crystal & space group & case & functional & ionization potential (IP) [eV] \\
\hline
In$_{4}$AlP$_{4}$As & R3m, rhombohedral & (11-20) surface, 4.1 Å thick layer & PBEsol & 5.46 \\